| crystal | case | functional | remark | result |
|---|---|---|---|---|
| bare Pt(111) | ordered monolayer of the phosphonic acid C10H6F17O3P (R-PO(OH)2 → RPO3H* + ½ H2, R = 1H,1H,2H,2H-perfluorodecyl), 3 molecules per nm², 1 per cell | rev-vdW-DF2 | - | number of gauche dihedrals in the tail chains 0 per cell; number of adsorbate–surface bonds averaged over the molecules 2 per molecule; avg. bond length, adsorbate O to substrate Pt 2.17 angstrom |
| bare RuAl(110) | ordered monolayer of the carboxylic acid C12H24O3 (R-COOH → RCOO* + ½ H2, R = 11-hydroxyundecyl), 3.99 molecules per nm², 1 per cell | rev-vdW-DF2 | r2SCAN+rVV10's magnetism here may be an artefact | number of gauche dihedrals in the tail chains 0 per cell; number of adsorbate–surface bonds averaged over the molecules 2 per molecule; avg. bond length, adsorbate O to substrate Ru 2.11 angstrom |
| bare Ir(111) substrate | ordered monolayer of the phosphonic acid C11H23O3P (R-PO(OH)2 → RPO3H* + ½ H2, R = undec-10-enyl), 4.49 molecules/nm², 2 per cell | rev-vdW-DF2 | - | number of gauche dihedrals in the tail chains 0 per cell; number of adsorbate–surface bonds averaged over the molecules 2 per molecule; avg. bond length, adsorbate O to substrate Ir 2.19 angstrom |